Computed values

## methylated amorphous SiO2 with 2.8 × 10¹⁴ Si-CH3/cm² and 1.4 × 10¹⁴ OH/cm² (SiOCH model), reaction O-H* + Ru(EtCp)(dmpd) → O-Ru(dmpd)* + EtCpH (Ru(EtCp)(dmpd) = (2,4-dimethylpentadienyl)(ethylcyclopentadienyl)ruthenium), cell footprint 1.45 nm², gas pressure set to 10 Pa
transition-state theory on ωB97M-V//r2SCAN+rVV10 results
remark: r2SCAN+rVV10 missed its lab check on sticking probabilities; one patch of a glass that a learned potential made; the slab may have a lower form
log10(r_net / s⁻¹) per site at 150 °C, competing reactions neglected: -19.0
log10(r_net / s⁻¹) per site at 250 °C, competing reactions neglected: -14.6
log10(r_net / s⁻¹) per site at 350 °C, competing reactions neglected: -11.7
log10(r_net / s⁻¹) per site at 450 °C, competing reactions neglected: -9.9

## Ru(0001) (clean surface), reaction [C4H9S]* + Al(iBu)3 → iBu* + [C4H9S]Al(iBu)2 (Al(iBu)3 = triisobutylaluminium) at a full inhibitor layer of butanethiol (bound by BuSH → C4H9S* + ½ H2; 5.7 per nm²), cell footprint 1.57 nm², gas pressure set to 10 Pa
transition-state theory on optB88-vdW//r2SCAN+rVV10 results
remark: not checked against measurements; a surface atom is drawn up, over an unknown barrier; an inhibitor lifts off the surface, over an unknown barrier; from a constrained structure, not a true saddle; the final products' energy is unknown; with estimated vibrations
log10(r_net / s⁻¹) per site at 150 °C, competing reactions neglected: -50.8
log10(r_net / s⁻¹) per site at 250 °C, competing reactions neglected: -41.6
log10(r_net / s⁻¹) per site at 350 °C, competing reactions neglected: -35.3

## clean a-HfO2 surface, reaction Ru(tmm)(CO)3 → Ru(tmm)(CO)2* + CO (Ru(tmm)(CO)3 = tricarbonyl(trimethylenemethane)ruthenium) at a full inhibitor layer of aniline (bound by aniline → C6H6N* + H*; 1.7 per nm²), less one molecule per cell,, cell footprint 1.19 nm², gas pressure set to 10 Pa
transition-state theory on rev-vdW-DF2//r2SCAN+rVV10 results
remark: not checked against measurements; one patch of a glass that a learned potential made; the reference layer relaxed to a lower form; with estimated vibrations
log10(r_net / s⁻¹) per site at 150 °C, competing reactions neglected: -9.0
log10(r_net / s⁻¹) per site at 250 °C, competing reactions neglected: -7.4
log10(r_net / s⁻¹) per site at 350 °C, competing reactions neglected: -6.4

## bare Mo(110), reaction Ru(tmm)(CO)3 → Ru(tmm)(CO)2* + CO* (Ru(tmm)(CO)3 = tricarbonyl(trimethylenemethane)ruthenium) at a full inhibitor layer of bis(dimethylamino)dimethylsilane (bound by SiMe2(NMe2)2 → SiC6H17N2* + ½ H2; 2.0 per nm²), 1.54 nm² cell, gas at 10 Pa
transition-state theory on rev-vdW-DF2//r2SCAN+rVV10 results
remark: not checked against measurements; from a constrained structure, not a true saddle; the inhibitors move aside, over an unknown barrier; the rate leaves out the wait in a deeper state, so may be far too fast; the top may be a constrained point on the way into the layer; with estimated vibrations
log10(r_net / s⁻¹) per site at 150 °C, competing reactions neglected: -0.3
log10(r_net / s⁻¹) per site at 250 °C, competing reactions neglected: -0.7
log10(r_net / s⁻¹) per site at 350 °C, competing reactions neglected: -0.9

## bare Cu(111), reaction [C6H3N3]H* + RuO4 → [C6H3N3]ORuO2(OH)* at a full inhibitor layer of benzotriazole (bound by benzotriazole → C6H4N3* + ½ H2; 4.7 per nm²), 1.48 nm² cell, gas at 10 Pa
transition-state theory on rev-vdW-DF2//r2SCAN+rVV10 results
remark: not checked against measurements; from a constrained structure, not a true saddle; the adsorbed precursor is ionized, so this holds only at about one per cell; with estimated vibrations
log10(r_net / s⁻¹) per site at 250 °C, competing reactions neglected: -1.4
log10(r_net / s⁻¹) per site at 350 °C, competing reactions neglected: -1.2

## pristine cubic TaN(100), distorted, reaction Si(nPr)(OMe)3 → C6H15O3Si* + H* (by C-H scission, on the surface's metal atoms; Si(nPr)(OMe)3 = trimethoxy(propyl)silane), cell footprint 1.54 nm², gas pressure set to 10 Pa
transition-state theory on rev-vdW-DF2//r2SCAN+rVV10 results
remark: this method missed its lab check on sticking probabilities; a structure isn't fully relaxed; assumes that the H is carried off; its electronic state is in doubt; the ideal slab's distortion is peculiar to this cell
log10(r_net / s⁻¹) per site at 150 °C, competing reactions neglected: -1.6
log10(r_net / s⁻¹) per site at 250 °C, competing reactions neglected: 0.9
log10(r_net / s⁻¹) per site at 350 °C, competing reactions neglected: 2.7
log10(r_net / s⁻¹) per site at 450 °C, competing reactions neglected: 3.7

## W(110) (clean surface), reaction ZrCp(NMe2)3 → Zr(C5H5)(NMe2)2* + NMe2* (ZrCp(NMe2)3 = (cyclopentadienyl)tris(dimethylamido)zirconium) at a full inhibitor layer of butanethiol (bound by BuSH → C4H9S* + ½ H2; 6.1 per nm²), less one molecule per cell,, cell footprint 1.48 nm², gas pressure set to 10 Pa
transition-state theory on optB88-vdW//r2SCAN+rVV10 results
remark: not checked against measurements; a surface atom is drawn up, over an unknown barrier; from a constrained structure, not a true saddle; the final products' energy is unknown; the reference layer relaxed to a lower form; with estimated vibrations
log10(r_net / s⁻¹) per site at 150 °C, competing reactions neglected: -73.9
log10(r_net / s⁻¹) per site at 250 °C, competing reactions neglected: -61.1
log10(r_net / s⁻¹) per site at 350 °C, competing reactions neglected: -52.3

## non-crystalline Si3N4 with 4.3 surface NH2 and 4.3 surface NH per square nanometer, reaction C8H18O3P* + H* → C8H18 + HO3P* at a full inhibitor layer of octylphosphonic acid (bound by OctPO3H2 + NH2* → PC8H18O3* + NH3; 4.3 per nm²), lateral cell area: 1.16 nm²
transition-state theory on ωB97M-V//r2SCAN+rVV10 results
remark: r2SCAN+rVV10 missed its lab check on layers' densities and losses; its edge-sharing tetrahedra may be unusually reactive; one patch of a glass that a learned potential made; other bonds change too; the slab has a lower form
log10(r_net / s⁻¹) per site at 150 °C, competing reactions neglected: -20.7
log10(r_net / s⁻¹) per site at 250 °C, competing reactions neglected: -14.1
log10(r_net / s⁻¹) per site at 350 °C, competing reactions neglected: -9.7
log10(r_net / s⁻¹) per site at 450 °C, competing reactions neglected: -6.4

## bare TiN(100), reaction Ru(EtCp)(NC4H4) → C11H12NRu* + H* (by C-H scission, on the surface's metal atoms; Ru(EtCp)(NC4H4) = (ethylcyclopentadienyl)(pyrrolyl)ruthenium) at a full inhibitor layer of acetic acid (bound by AcOH → C2H3O2* + ½ H2; 5.6 per nm²), less one molecule per cell,, 1.78 nm² cell, gas at 10 Pa
transition-state theory on r2SCAN+rVV10 results
remark: not checked against measurements; assumes that the H is carried off; from a constrained structure, not a true saddle; its electronic state is in doubt; other bonds change too; with estimated vibrations
log10(r_net / s⁻¹) per site at 150 °C, competing reactions neglected: -7.2
log10(r_net / s⁻¹) per site at 250 °C, competing reactions neglected: -3.9
log10(r_net / s⁻¹) per site at 350 °C, competing reactions neglected: -3.3

## OH-covered wurtzite CoO(0001) (5.7 bridging OH/nm²) as a model for the native oxide on Co, reaction O-H* + MoO2Cl2 → O-MoO2Cl* + HCl at a full inhibitor layer of aniline (bound by aniline + OH* → C6H6N* + H2O; 3.6 per nm²), cell footprint 1.40 nm², gas pressure set to 10 Pa
transition-state theory on rev-vdW-DF2//r2SCAN+rVV10 results
remark: not checked against measurements; this method nearly closes the oxide's gap; with estimated vibrations
log10(r_net / s⁻¹) per site at 250 °C, competing reactions neglected: 4.2
log10(r_net / s⁻¹) per site at 400 °C, competing reactions neglected: 4.2
log10(r_net / s⁻¹) per site at 550 °C, competing reactions neglected: 4.1

## bare NiSi(010), in the setting Pnma, whose b is the shortest axis, reaction MoO2Cl2 → MoOCl2* + O*, 1.13 nm² cell, gas at 10 Pa
transition-state theory on optB88-vdW//r2SCAN+rVV10 results
remark: r2SCAN+rVV10 missed its lab check on sticking probabilities; a structure isn't fully relaxed; includes a rearrangement of the surface; other bonds change too; the adsorbed molecule has a nearly broken bond; the product can fall back, so it assumes a further step that takes 1 s; the slab has a lower form
log10(r_net / s⁻¹) per site at 150 °C, competing reactions neglected: -12.9
log10(r_net / s⁻¹) per site at 250 °C, competing reactions neglected: -10.6
log10(r_net / s⁻¹) per site at 350 °C, competing reactions neglected: -9.0
log10(r_net / s⁻¹) per site at 450 °C, competing reactions neglected: -7.9

## amorphous MoO3 with 4.1 OH per nm² (a model of molybdenum's native oxide), carrying the product of Ru(PhEt)(Et-chd) → Ru(PhEt)* + Et-chd, reaction Ru(PhEt)* + H2 → RuH(PhEt·H)*, 1.46 nm² cell, gas at 10 Pa
transition-state theory on r2SCAN+rVV10 results
remark: not checked against measurements; a lower path may exist; a structure isn't fully relaxed; an approximate top, which may be no true saddle; includes a rearrangement of the surface; its electronic state is in doubt; one patch of a glass that a learned potential made; the precursor's own reaction is doubtful; the product can fall back, so it assumes a further step that takes 1 s; with estimated vibrations
log10(r_net / s⁻¹) per site at 150 °C, competing reactions neglected: -11.1
log10(r_net / s⁻¹) per site at 250 °C, competing reactions neglected: -11.0
log10(r_net / s⁻¹) per site at 350 °C, competing reactions neglected: -10.9
log10(r_net / s⁻¹) per site at 450 °C, competing reactions neglected: -10.9

## Si0.5Ge0.5(100):OH,H with OH on Si and H on Ge in each dimer, alternating sides along the row, reaction MoOCl4 → MoOCl3* + Cl* (opening one of the surface's Si-Ge bonds), cell footprint 1.22 nm², gas pressure set to 10 Pa
transition-state theory on rev-vdW-DF2//r2SCAN+rVV10 results
remark: this method missed its lab check on sticking probabilities; a lower path may exist; an electron probably moves on adsorption; one random arrangement of the alloy; the product can fall back, so it assumes a further step that takes 1 s; the saddle covers only part of the step; the saddle may be that of another motion; with estimated vibrations
log10(r_net / s⁻¹) per site at 150 °C, competing reactions neglected: -4.3
log10(r_net / s⁻¹) per site at 250 °C, competing reactions neglected: -2.6
log10(r_net / s⁻¹) per site at 350 °C, competing reactions neglected: -3.1
log10(r_net / s⁻¹) per site at 450 °C, competing reactions neglected: -4.5

## bare NiAl(110), reaction [C4H9S]* + Hf(NMe2)4 → NMe2* + [C4H9S]Hf(NMe2)3 (Hf(NMe2)4 = tetrakis(dimethylamido)hafnium) at a full inhibitor layer of butanethiol (bound by BuSH → C4H9S* + ½ H2; 6.5 per nm²), 0.92 nm² cell, gas at 10 Pa
transition-state theory on optB88-vdW//r2SCAN+rVV10 results
remark: not checked against measurements; a by-product's leaving isn't counted; a higher saddle may lie on the way; a surface atom is drawn up, over an unknown barrier; an inhibitor lifts off the surface, over an unknown barrier; crowded by its periodic images; from a constrained structure, not a true saddle; includes a rearrangement of the surface; the products lie above the transition state; the separated products may be too high; the top may be a constrained point on the way into the layer; with estimated vibrations
log10(r_net / s⁻¹) per site at 150 °C, competing reactions neglected: -23.6
log10(r_net / s⁻¹) per site at 250 °C, competing reactions neglected: -18.5
log10(r_net / s⁻¹) per site at 350 °C, competing reactions neglected: -15.1

## non-crystalline Al2O3 with 7.2 surface OH groups per square nanometer, reaction SiMe2Cl2 → SiMe2Cl* + Cl* (with one of the surface's OH pulled off it and onto the Si in the product's settled form, so that the unit has no bond to the surface; SiMe2Cl2 = dichlorodimethylsilane), cell footprint 1.11 nm², gas pressure set to 10 Pa
transition-state theory on HSE06-D3(BJ)//r2SCAN+rVV10 results
remark: r2SCAN+rVV10 missed its lab check on sticking probabilities; a lower path may exist; a product has no bond to the surface, and might desorb; one patch of a glass that a learned potential made; the product can fall back, so it assumes a further step that takes 1 s; the slab has a lower form; with estimated vibrations
log10(r_net / s⁻¹) per site at 150 °C, competing reactions neglected: -4.0
log10(r_net / s⁻¹) per site at 250 °C, competing reactions neglected: -3.4
log10(r_net / s⁻¹) per site at 350 °C, competing reactions neglected: -3.0
log10(r_net / s⁻¹) per site at 450 °C, competing reactions neglected: -3.5

## bare Ge(100), with buckled dimers (p(2×2)), reaction Si3H8 → SiH(SiH3)2* + H*, 1.28 nm² cell, gas at 10 Pa
transition-state theory on r2SCAN+rVV10 results
remark: this method missed its lab check on sticking probabilities; a lower path may exist
log10(r_net / s⁻¹) per site at 150 °C, competing reactions neglected: 2.5
log10(r_net / s⁻¹) per site at 250 °C, competing reactions neglected: 1.8
log10(r_net / s⁻¹) per site at 350 °C, competing reactions neglected: 1.4
log10(r_net / s⁻¹) per site at 450 °C, competing reactions neglected: 0.7

## Co(0001) (clean surface), reaction C5H7O2* + H2 → Hacac + H* at a full inhibitor layer of acetylacetone (enol) (bound by Hacac → C5H7O2* + ½ H2; 2.7 per nm²), cell footprint 1.47 nm², gas pressure set to 10 Pa
transition-state theory on r2SCAN+rVV10 results
remark: this method missed its lab check on layers' densities and losses; the loss may only thin the layer
log10(r_net / s⁻¹) per site at 150 °C, competing reactions neglected: -10.9
log10(r_net / s⁻¹) per site at 250 °C, competing reactions neglected: -8.3
log10(r_net / s⁻¹) per site at 350 °C, competing reactions neglected: -6.5
log10(r_net / s⁻¹) per site at 450 °C, competing reactions neglected: -5.2

## Si(100)-(2×1) with one Si–OH and one Si–H per dimer and all Si–OH sites along the same edge of the row, reaction O-H* + Hf(NEtMe)4 → O-Hf(NEtMe)3* + HNEtMe (Hf(NEtMe)4 = tetrakis(ethylmethylamido)hafnium), cell footprint 1.18 nm², gas pressure set to 10 Pa
transition-state theory on optB88-vdW//r2SCAN+rVV10 results
remark: r2SCAN+rVV10 missed its lab check on sticking probabilities; an upper limit; crowded by its periodic images; no saddle was found
log10(r_net / s⁻¹) per site at 150 °C, competing reactions neglected: 4.1
log10(r_net / s⁻¹) per site at 250 °C, competing reactions neglected: 4.1
log10(r_net / s⁻¹) per site at 350 °C, competing reactions neglected: 4.0
log10(r_net / s⁻¹) per site at 450 °C, competing reactions neglected: 4.0

## amorphous Ta2O5 with 4.7 OH per nm², reaction O-H* + SiMe3(NMe2) → O-SiMe3* + HNMe2 (SiMe3(NMe2) = (dimethylamino)trimethylsilane), 1.27 nm² cell, gas at 10 Pa
transition-state theory on r2SCAN+rVV10 results
remark: this method missed its lab check on sticking probabilities; a lower path may exist; one patch of a glass that a learned potential made; the slab has a lower form
log10(r_net / s⁻¹) per site at 150 °C, competing reactions neglected: 4.0
log10(r_net / s⁻¹) per site at 250 °C, competing reactions neglected: 2.8
log10(r_net / s⁻¹) per site at 350 °C, competing reactions neglected: 1.9
log10(r_net / s⁻¹) per site at 450 °C, competing reactions neglected: 1.2

## bare Ir(111), reaction Hf(NMe2)4 → C8H23HfN4* + H* (by C-H scission; Hf(NMe2)4 = tetrakis(dimethylamido)hafnium) at a full inhibitor layer of (dimethylamino)trimethylsilane (bound by SiMe3(NMe2) → SiC5H14N* + ½ H2; 1.9 per nm²), 1.59 nm² cell, gas at 10 Pa
transition-state theory on optB88-vdW//r2SCAN+rVV10 results
remark: not checked against measurements; assumes that the H is carried off; with estimated vibrations
log10(r_net / s⁻¹) per site at 150 °C, competing reactions neglected: -10.6
log10(r_net / s⁻¹) per site at 250 °C, competing reactions neglected: -10.0
log10(r_net / s⁻¹) per site at 350 °C, competing reactions neglected: -9.6

## bare C54-TiSi2(001) slab, reaction Hf(NMe2)4 → C8H23HfN4* + H* (by C-H scission; Hf(NMe2)4 = tetrakis(dimethylamido)hafnium) at a full inhibitor layer of 3-hexyne (bound by hexyne → C6H9* + H*; 2.6 per nm²), less one molecule per cell,, cell footprint 1.57 nm², gas pressure set to 10 Pa
transition-state theory on rev-vdW-DF2//r2SCAN+rVV10 results
remark: not checked against measurements; assumes that the H is carried off; from a constrained structure, not a true saddle; the slab has a lower form; with estimated vibrations
log10(r_net / s⁻¹) per site at 150 °C, competing reactions neglected: -1.3
log10(r_net / s⁻¹) per site at 250 °C, competing reactions neglected: -2.2
log10(r_net / s⁻¹) per site at 350 °C, competing reactions neglected: -3.0

## amorphous WO3 with 4.1 OH per nm² (a model of tungsten's native oxide), carrying the product of MoO2(acac)2 → MoO2(acac)* + acac*, reaction MoO2(acac)* + H2 → MoHO2* + Hacac, 1.46 nm² cell, gas at 10 Pa
transition-state theory on rev-vdW-DF2//r2SCAN+rVV10 results
remark: not checked against measurements; a structure isn't fully relaxed; one patch of a glass that a learned potential made; the precursor's own reaction is doubtful
log10(r_net / s⁻¹) per site at 150 °C, competing reactions neglected: -10.3
log10(r_net / s⁻¹) per site at 250 °C, competing reactions neglected: -7.8
log10(r_net / s⁻¹) per site at 350 °C, competing reactions neglected: -6.2
log10(r_net / s⁻¹) per site at 450 °C, competing reactions neglected: -5.0

## amorphous TiO2 surface of 4.1 OH/nm² carrying the O-MoOCl3* product of the MoOCl4 step O-H* + MoOCl4 → O-MoOCl3* + HCl, reaction MoOCl3* + H2 → MoHCl3(OH)*, cell footprint 1.46 nm², gas pressure set to 10 Pa
transition-state theory on HSE06-D3(BJ)//r2SCAN+rVV10 results
remark: not checked against measurements; one patch of a glass that a learned potential made; the product can fall back, so it assumes a further step that takes 1 s; with estimated vibrations
log10(r_net / s⁻¹) per site at 150 °C, competing reactions neglected: -17.5
log10(r_net / s⁻¹) per site at 250 °C, competing reactions neglected: -15.6
log10(r_net / s⁻¹) per site at 350 °C, competing reactions neglected: -14.7
log10(r_net / s⁻¹) per site at 450 °C, competing reactions neglected: -14.1

## bare Pt(111), reaction Ru(EtCp)(dmpd) → Ru(EtCp)* + dmpd* (Ru(EtCp)(dmpd) = (2,4-dimethylpentadienyl)(ethylcyclopentadienyl)ruthenium), 1.07 nm² cell, gas at 10 Pa
transition-state theory on r2SCAN+rVV10 results
remark: this method missed its lab check on sticking probabilities; a higher saddle may lie on the way; crowded by its periodic images; its electronic state is in doubt; the adsorbed molecule has a nearly broken bond; the saddle may be that of another motion; with estimated vibrations
log10(r_net / s⁻¹) per site at 150 °C, competing reactions neglected: -4.4
log10(r_net / s⁻¹) per site at 250 °C, competing reactions neglected: -0.9
log10(r_net / s⁻¹) per site at 350 °C, competing reactions neglected: 1.4
log10(r_net / s⁻¹) per site at 450 °C, competing reactions neglected: 2.7